DFT results

We ran RPBE on Zr2ZnAl3 (R-3m, #166) and found that its ΔE_ads(CO) at the RPBE level is -1.92 eV. When a (010) slab of TiMoB2 (Amm2, #38) is calculated with RPBE, the ΔE_ads(CO) at the RPBE level is -2.69 eV. When the (110) surface of WRu3Si2 (P4/mmm) (slab: large) is calculated with RPBE, the ΔE_ads(CO) at the RPBE level is -1.496 eV. When a (100) slab of TaMoN (P4/nmm, #129) (slab: large) is calculated with RPBE, the ΔE_ads(CO) at the RPBE level is -2.554 eV. We ran RPBE on a (101) slab of CaIrSn (Pnma, #62) (slab: large) and found that its ΔE_ads(CO) at the RPBE level is -2.17 eV. When a (010) slab of MgZr2N3 (Pnma, #62) is calculated with RPBE, the ΔE_ads(CO) at the RPBE level is -0.43 eV. We ran RPBE on Ta4Nb2W3 (P-3m1, #164) and found that its ΔE_ads(CO) at the RPBE level is -2.029 eV. We ran RPBE on a (101) slab of ruthenium dinitride (RuN2) (Pnnm, #58) and found that its ΔE_ads(CO) at the RPBE level is -1.396 eV. We ran RPBE on a (11-21) slab of ZrNiAl (P-62m, #189) and found that its ΔE_ads(CO) at the RPBE level is -1.64 eV. When the (100) surface of Zr2Ni3Al5 (Cmc21) (slab: large) is calculated with RPBE, the ΔE_ads(CO) at the RPBE level is -1.847 eV. We ran RPBE on a (01-18) slab of HfZr3N4 (R-3m, #166) and found that its ΔE_ads(CO) at the RPBE level is -0.791 eV. When the (101) surface of DyRhGe (Pnma) is calculated with RPBE, the ΔE_ads(CO) at the RPBE level is -1.75 eV. When a (0001) slab of Nd2Hg7 (P-3m1, #164) is calculated with RPBE (remark: relaxed again to a volume 9% larger than its try's), the ΔE_ads(CO) at the RPBE level is -0.59 eV. When a (100) slab of V2WO6 (P4_2/mnm, #136) (slab: large) is calculated with RPBE, the ΔE_ads(CO) at the RPBE level is -0.18 eV. We ran RPBE on HfNiGe (Pnma) (remark: −1.51 eV on another face) and found that its ΔE_ads(CO) at the RPBE level is -1.774 eV. We ran RPBE on a (110) slab of Rb3Pt4Tl4 (I-43m, #217) (remark: relaxed again to a volume 11% larger than its try's) and found that its ΔE_ads(CO) at the RPBE level is -1.74 eV, its ΔE_ads(COOH) at the RPBE level is -1.80 eV and its E_ads(CO) − E_ads(COOH) (RPBE) is 0.06 eV.